## Nb₇Au (P4/mmm)
r2SCAN meta-GGA results
lowest Γ-point phonon frequency excluding acoustic modes (imaginary reported as negative): 93.91 1/cm

## SrBiS2Cl (C2/m)
r2SCAN meta-GGA results
lowest Γ-point phonon frequency excluding acoustic modes (imaginary reported as negative): 21.40 1/cm
mean electronic dielectric constant ε_∞: 5.034
n_∞ (orientational average): 2.244

## CdSiBi₂ (I4̄2d), uniaxial strain ε = -2% along [100]
r2SCAN meta-GGA results
remark: without LO-TO splitting
highest phonon wavenumber at q = 0 (without LO–TO splitting): 300 1/cm

## GaBiSbInO₆ (R3), external pressure of 2 GPa
r2SCAN meta-GGA results
remark: without LO-TO splitting
highest phonon wavenumber at q = 0 (without LO–TO splitting): 693 1/cm

## ordered PtSe₁.₂Te₀.₈ (P3m1), uniaxial strain ∥ [112̄0]: +2.25%, transverse dimensions constant
r²SCAN+D3(BJ) results
mean distance to the closest neighbouring atom: 2.586 Å
min. Pt–1NN distance: 2.547 Å
distance from Pt to its farthest first-shell neighbor: 2.659 Å

## ZrAuZn₂ (Fm3̄m)
HSEsol+SOC results
calculated E_gap: 0.00 eV

## YVN2 (R-3m), on the lattice of YTaN2
r²SCAN+SOC results
N(E) within ~0.2 eV of E_F: 0.573 states/eV per atom
mean magnitude of the group velocity on the Fermi surface: 2.569 10⁵ m/s

## Y2PbSnO6 (R-3)
GGA-PBEsol results
lowest Γ-point phonon frequency excluding acoustic modes (imaginary reported as negative): 65.03 1/cm
mean electronic dielectric constant ε_∞: 4.807
average κ_L at room temperature: 3.362 W/m·K
κ_L (⊥ c, 300 K): 3.417 W/m·K
isotropic average of the lattice thermal conductivity tensor at room temperature in the absence of isotopic disorder: 3.368 W/m·K
n_∞ (orientational average): 2.192

## elemental nitrogen (N) (C2/c), uniaxial strain ε = -1% along [001]
rev-vdW-DF2 results
mean transverse strain ε_trans: 0.411 %

## Hf₂Ti₂Ru (R3̄m)
MACE-MPA-0 (machine-learned potential) results
mean atomic volume: 17.9 Å³ per atom

## LuScCu₄O₈ (I4̄)
GGA-PBEsol results
enthalpy of formation: -1.68 eV/atom

## BaPdZnAs₂ (I4̄m2)
MS-B86bl results
enthalpy of formation: -0.69 eV/atom